First-principles data

Task: estimate the r2SCAN ΔSCF result for a N interstitial (N_i) in gallium nitride GaN (charge -1, atom: Ga with 4 N at 1.82 to 1.96 Å, 2.8 Å from the defect) (remark: such values missed their lab check, which had only other elements).
Answer: Ga 2p core-level shift relative to the perfect crystal -0.92 eV, initial-state Ga 2p binding-energy shift with respect to the pristine crystal -0.85 eV and final-state contribution to the Ga 2p core-level shift relative to the perfect crystal -0.07 eV

Q: What does LAK ΔSCF on r2SCAN geometries give for a Ga atom (neighbours O at 1.87, 1.90, 1.92 and 2.02 Å; H at 1.67 Å; nearest metal Zn at 2.92 Å; 1.68 Å from the defect) at an O vacancy holding one H (charge +1; as H on metal; the missing O was bonded to 3 In and 1 Ga; nearest metals Ga at 1.7 Å, In at 2.3 Å, In at 2.6 Å, In at 2.7 Å and In at 3.3 Å) in amorphous oxide with a metal composition of In:Ga:Zn = 3:1:1 (remark: not checked against measurements; a learned potential made the glass; without the cell's charged background, about 0.2 eV higher per unit of positive charge)?
A: The Ga 2p chemical shift in binding energy, referenced to the average of all Ga sites in the defect-free film is -0.06 eV.

Task: estimate the HSE06 ΔSCF on r2SCAN geometries result for a Ga atom (with a share of the trapped electrons; neighbours O at 1.89, 1.90 and 1.93 Å; nearest metal In at 2.60 Å; 2.55 Å from the defect) at interstitial H (charge -1; as a hydroxyl; nearest metals Ga at 2.5 Å, In at 2.5 Å, Ga at 2.6 Å, Ga at 3.0 Å and Ga at 3.0 Å) in amorphous oxide with a metal composition of In:Ga:Zn = 2:3:1 (remark: not checked against measurements; a learned potential made the glass; it may ionize in a larger cell; metals trap two of the electrons, and in HSE06 such forms are almost never as stable as charge +1; without the cell's charged background, about 0.2 eV higher per unit of positive charge).
Answer: Ga 2p chemical shift in binding energy, referenced to the average of all Ga sites in the defect-free film -0.82 eV

Q: What does r2SCAN ΔSCF give for a Ga atom (neighbours O at 1.84, 1.89, 2.03 and 2.13 Å; H at 1.62 Å; nearest metal Zn at 2.83 Å; 1.62 Å from the defect) at an O vacancy holding one H (charge +1; as H on metal; the missing O was bonded to 3 Ga and 1 Zn; nearest metals Ga at 1.8 Å, Ga at 2.2 Å, Ga at 2.3 Å, Zn at 2.3 Å and Ga at 2.9 Å) in amorphous In-Ga-Zn oxide (In:Ga:Zn = 1:3:2) (remark: not checked against measurements; a learned potential made the glass; without the cell's charged background, about 0.2 eV higher per unit of positive charge)?
A: The Ga 2p chemical shift in binding energy, referenced to the average of all Ga sites in the defect-free film is 0.13 eV.

Q: What does HSE06 ΔSCF on r2SCAN geometries give for a Ga atom (neighbours O at 1.83, 1.85 and 1.87 Å; H at 1.60 Å; nearest metal Zn at 2.89 Å; 1.6 Å from the defect) at an O vacancy holding one H (charge +1; as H on metal; the missing O was bonded to 1 In and 2 Ga; nearest metals Ga at 1.7 Å, In at 2.2 Å, Ga at 2.5 Å, Zn at 3.0 Å and Ga at 3.5 Å) in amorphous InGaZnO4 of low density (5.53 g/cm³) (remark: not checked against measurements; a learned potential made the glass; without the cell's charged background, about 0.2 eV higher per unit of positive charge)?
A: The Ga 2p chemical shift in binding energy, referenced to the average of all Ga sites in the defect-free film is 0.10 eV.

Q: What does PBEsol ΔSCF on HSE06 geometries give for a Ga atom (bonded to 1 H at 1.56 Å and 3 As at 2.47 to 2.48 Å; 1.0 Å into the GaAs from the interface) in a stack of HfO2/GaAs(110) (remark: atoms' shifts narrowly missed their lab check; one small model of the interface)?
A: The core-level shift (CLS) of Ga 2p from its mean binding energy at interior sites of the GaAs is -0.43 eV, the ΔE_B(Ga 2p, initial state) relative to the GaAs interior mean is -0.53 eV and the total minus initial-state Ga 2p core-level shift (both relative to the mean line inside the GaAs) is 0.10 eV.

Task: estimate the HSE06 ΔSCF on r2SCAN geometries result for a Ga atom (neighbours O at 1.81, 1.83, 1.84 and 1.90 Å; nearest metal Zn at 3.05 Å) in amorphous oxide with a metal composition of In:Ga:Zn = 4:2:3 (pristine structure from quench run 1) (remark: not checked against measurements; a learned potential made the glass).
Answer: Ga 2p chemical shift in binding energy, referenced to the average of all Ga sites in the defect-free film -0.33 eV

Q: What does r2SCAN ΔSCF give for a Ga atom (neighbours O at 1.80, 1.85 and 1.93 Å; H at 1.59 Å; nearest metal Ga at 2.72 Å; 1.59 Å from the defect) at an O vacancy holding one H (charge +1; as H on metal; the missing O was bonded to 3 Ga; nearest metals Ga at 1.8 Å, Ga at 2.2 Å, Ga at 2.3 Å, Ga at 2.8 Å and Ga at 3.4 Å) in non-crystalline In-Ga oxide of metal composition In:Ga = 1:5 (remark: not checked against measurements; a learned potential made the glass; without the cell's charged background, about 0.2 eV higher per unit of positive charge)?
A: The Ga 2p chemical shift in binding energy, referenced to the average of all Ga sites in the defect-free film is 0.25 eV.

Q: What does HSE06 ΔSCF on r2SCAN geometries give for a Ga atom (with a share of the trapped electrons; neighbours O at 1.89, 1.92 and 1.94 Å; nearest metal Ga at 2.72 Å; 1.59 Å from the defect) at an O vacancy (charge 0; the missing O was bonded to 1 In and 2 Ga; nearest metals Ga at 1.6 Å, Ga at 1.7 Å, In at 2.2 Å, In at 3.3 Å and Ga at 3.5 Å) in amorphous In-Ga oxide (In:Ga = 1:2) (remark: not checked against measurements; a learned potential made the glass)?
A: The Ga 2p chemical shift in binding energy, referenced to the average of all Ga sites in the defect-free film is -0.87 eV.

Q: What does LAK ΔSCF on r2SCAN geometries give for a Ga atom (neighbours O at 1.89, 1.89, 1.98 and 2.09 Å; H at 1.60 Å; nearest metal Ga at 2.85 Å; 1.6 Å from the defect) at an O vacancy holding one H (charge -1; as H on metal; the missing O was bonded to 3 Ga; nearest metals Ga at 1.7 Å, Ga at 1.8 Å, Ga at 2.5 Å, Ga at 3.0 Å and Ga at 3.7 Å) in am-Ga2O3 (remark: not checked against measurements; a learned potential made the glass; metals trap two of the electrons, and in HSE06 such forms are almost never as stable as charge +1; without the cell's charged background, about 0.2 eV higher per unit of positive charge)?
A: The Ga 2p chemical shift in binding energy, referenced to the average of all Ga sites in the defect-free film is -0.16 eV.

Q: What does r2SCAN ΔSCF give for a Ga atom (neighbours O at 1.80, 1.86 and 1.87 Å; H at 1.70 Å; nearest metal In at 2.95 Å; 1.7 Å from the defect) at an O vacancy holding one H (charge +1; as H on metal; the missing O was bonded to 2 In, 1 Ga and 1 Zn; nearest metals Ga at 2.0 Å, In at 2.3 Å, In at 2.5 Å, Zn at 2.5 Å and In at 3.4 Å) in amorphous In-Ga-Zn oxide (In:Ga:Zn = 5:1:3) (remark: not checked against measurements; a learned potential made the glass; without the cell's charged background, about 0.2 eV higher per unit of positive charge)?
A: The Ga 2p chemical shift in binding energy, referenced to the average of all Ga sites in the defect-free film is 0.25 eV.

Q: What does LAK ΔSCF on r2SCAN geometries give for the metal atom (of those within 4 Å) whose 1s level changes most at interstitial H (charge +1) in non-crystalline Ga-Zn oxide of metal composition Ga:Zn = 1:1 (remark: not checked against measurements; a learned potential made the glass; without the cell's charged background, about 0.2 eV higher per unit of positive charge; some sites include a lasting rearrangement of the glass)?
A: The mean shift in Ga 2p core-electron binding energy (ΔCEBE) across 5 sites where the atom is gallium, measured from that element's average in the defect-free film is 0.40 eV, the Ga 2p XPS binding-energy shift from the element's average in the defect-free film (lowest of 5 sites occupied by Ga) is 0.15 eV and the highest Ga 2p core-level shift among 5 Ga sites, relative to the mean Ga 2p binding energy of the defect-free film is 0.73 eV.

Q: What does LAK ΔSCF on r2SCAN geometries give for a Ga atom (with a share of the trapped electrons; neighbours O at 1.86, 1.92 and 1.96 Å; nearest metal Zn at 2.57 Å; 1.54 Å from the defect) at an O vacancy (charge 0; the missing O was bonded to 1 Ga and 2 Zn; nearest metals Ga at 1.5 Å, Zn at 1.6 Å, Zn at 2.0 Å, Zn at 3.5 Å and Zn at 3.6 Å) in amorphous In-Ga-Zn oxide (In:Ga:Zn = 1:1:2) (remark: not checked against measurements; a learned potential made the glass)?
A: The Ga 2p chemical shift in binding energy, referenced to the average of all Ga sites in the defect-free film is -0.23 eV.

Task: estimate the HSE06 ΔSCF on r2SCAN geometries result for a Ga atom (neighbours O at 1.83, 1.89, 2.01 and 2.16 Å; H at 1.58 Å; nearest metal In at 2.90 Å; 1.58 Å from the defect) at an O vacancy holding one H (charge +1; as H on metal; the missing O was bonded to 1 Ga and 3 Zn; nearest metals Ga at 1.7 Å, Zn at 1.9 Å, Zn at 2.5 Å, Zn at 2.6 Å and Zn at 3.2 Å) in amorphous oxide with a metal composition of In:Ga:Zn = 1:1:4 (remark: not checked against measurements; a learned potential made the glass; includes a lasting rearrangement of the glass; without the cell's charged background, about 0.2 eV higher per unit of positive charge).
Answer: Ga 2p chemical shift in binding energy, referenced to the average of all Ga sites in the defect-free film 0.21 eV

Q: What does HSE06 ΔSCF on r2SCAN geometries give for Cu replacing Ga (Cu_Ga) in gallium arsenide GaAs (charge -2, atom: Ga with 4 As at 2.42 to 2.47 Å, 4.0 Å from the defect) (remark: such values missed their lab check, which had only other elements; one k-point can split like atoms by about 0.3 eV)?
A: The Ga 2p core-level shift relative to the perfect crystal is -0.58 eV.

Q: What does r2SCAN ΔSCF give for the Bi-Ga pair (Bi_Si–Ga_Si) in Si (charge 0, atom: Ga with 3 Si at 2.36 Å and 1 Bi at 2.67 Å, part of the defect) (remark: such values missed their lab check, which had only other elements; one k-point can split like atoms by about 0.3 eV)?
A: The Ga 2p XPS chemical shift vs. Ga on the Si site (q = -1) is 0.67 eV, the initial-state contribution to the Ga 2p core-level shift relative to substitutional Ga on the Si site in charge state -1 is 0.66 eV and the final-state relaxation contribution to the Ga 2p BE shift (reference: Ga on the Si sublattice at charge -1) is 0.01 eV.

Q: What does r2SCAN ΔSCF on HSE06 geometries give for a Ga atom (bonded to 4 N at 1.90 to 1.93 Å; 1.9 Å from the defect's centre; 1.5 Å into the GaN from the interface at the N face (000-1) of GaN) at an N dangling bond (backed by three Ga) (charge 0; spin moment 1 μB; 1.0 Å into the GaN from the interface at the N face (000-1) of GaN) in a stack of SiO2/GaN (polar faces) (remark: atoms' shifts narrowly missed their lab check; one small model of the interface; the mean of any spin-split line)?
A: The E_B(Ga 2p, with defect) − E_B(Ga 2p, same atom without defect) is -0.12 eV.

Task: estimate the LAK ΔSCF on r2SCAN geometries result for a Ga atom (with a share of the trapped electrons; neighbours O at 1.86, 1.91 and 1.91 Å; nearest metal Ga at 2.57 Å; 1.65 Å from the defect) at an O vacancy (charge 0; the missing O was bonded to 2 Ga and 1 Zn; nearest metals Ga at 1.4 Å, Ga at 1.7 Å, Zn at 2.0 Å, Zn at 3.0 Å and In at 3.2 Å) in amorphous oxide with a metal composition of In:Ga:Zn = 2:1:2 (remark: not checked against measurements; a learned potential made the glass).
Answer: Ga 2p chemical shift in binding energy, referenced to the average of all Ga sites in the defect-free film -0.39 eV

Task: estimate the LAK ΔSCF on r2SCAN geometries result for a Ga atom (with a share of the trapped electrons; neighbours O at 1.83, 1.91 and 1.93 Å; nearest metal In at 2.75 Å; 2.83 Å from the defect) at interstitial H (charge -1; as a hydroxyl; nearest metals In at 2.6 Å, Ga at 2.8 Å, Ga at 2.8 Å, In at 2.9 Å and Ga at 3.0 Å) in amorphous In-Ga oxide (In:Ga = 3:1) (remark: not checked against measurements; a learned potential made the glass; it may ionize in a larger cell; metals trap two of the electrons, and in HSE06 such forms are almost never as stable as charge +1; without the cell's charged background, about 0.2 eV higher per unit of positive charge).
Answer: Ga 2p chemical shift in binding energy, referenced to the average of all Ga sites in the defect-free film -0.70 eV

Task: estimate the LAK ΔSCF on r2SCAN geometries result for a Ga atom (neighbours O at 1.83, 1.87, 1.99 and 2.12 Å; H at 1.65 Å; nearest metal Zn at 2.72 Å; 1.65 Å from the defect) at interstitial H (charge -1; as H on metal; nearest metals Ga at 1.7 Å, In at 2.1 Å, In at 2.4 Å, Zn at 2.8 Å and In at 3.0 Å) in amorphous In-Ga-Zn oxide (In:Ga:Zn = 1:2:1) (remark: not checked against measurements; a learned potential made the glass; usually not the lowest form at this charge; includes a lasting rearrangement of the glass; without the cell's charged background, about 0.2 eV higher per unit of positive charge).
Answer: Ga 2p chemical shift in binding energy, referenced to the average of all Ga sites in the defect-free film -0.35 eV

Task: estimate the HSE06 ΔSCF on r2SCAN geometries result for a Ga atom (with a share of the trapped electrons; neighbours O at 1.94, 1.96, 1.96 and 1.98 Å; nearest metal Ga at 2.58 Å; 1.76 Å from the defect) at an O vacancy (charge 0; the missing O was bonded to 2 Ga and 1 Zn; nearest metals Ga at 1.6 Å, Ga at 1.8 Å, Zn at 2.5 Å, Ga at 3.0 Å and Ga at 3.3 Å) in non-crystalline Ga-Zn oxide of metal composition Ga:Zn = 5:1 (remark: not checked against measurements; a learned potential made the glass).
Answer: Ga 2p chemical shift in binding energy, referenced to the average of all Ga sites in the defect-free film -0.34 eV

Q: What does r2SCAN ΔSCF give for a Ga atom (neighbours O at 1.87, 1.88, 2.03 and 2.08 Å; H at 1.56 Å; nearest metal Ga at 2.90 Å; 1.56 Å from the defect) at an O vacancy holding one H (charge -1; as H on metal; the missing O was bonded to 3 Ga; nearest metals Ga at 1.5 Å, Ga at 1.6 Å, Ga at 2.1 Å, Ga at 2.7 Å and Ga at 3.4 Å) in amorphous oxide with a metal composition of In:Ga:Zn = 1:4:1 (remark: not checked against measurements; a learned potential made the glass; metals trap two of the electrons, and in HSE06 such forms are almost never as stable as charge +1; without the cell's charged background, about 0.2 eV higher per unit of positive charge)?
A: The Ga 2p chemical shift in binding energy, referenced to the average of all Ga sites in the defect-free film is -0.48 eV.

Q: What does HSE06 ΔSCF on r2SCAN geometries give for a Ga atom (with a share of the trapped electrons; neighbours O at 1.89, 1.90 and 1.96 Å; nearest metal Zn at 2.52 Å; 1.57 Å from the defect) at an O vacancy (charge 0; the missing O was bonded to 1 Ga and 2 Zn; nearest metals Ga at 1.6 Å, Zn at 1.7 Å, Zn at 2.4 Å, Zn at 2.8 Å and Zn at 2.8 Å) in non-crystalline Ga-Zn oxide of metal composition Ga:Zn = 1:5 (remark: not checked against measurements; a learned potential made the glass)?
A: The Ga 2p chemical shift in binding energy, referenced to the average of all Ga sites in the defect-free film is -0.90 eV.

Q: What does r2SCAN ΔSCF on HSE06 geometries give for a Ga atom (bonded to 4 O at 1.83 to 1.88 Å; 3.0 Å into the amorphous InGaZn4O7 from the interface) in a stack of amorphous Al2O3 on amorphous InGaZn4O7 (remark: atoms' shifts narrowly missed their lab check; one small model of the interface)?
A: The ΔBE(Ga 2p) vs. the amorphous InGaZn4O7 interior mean is 0.14 eV.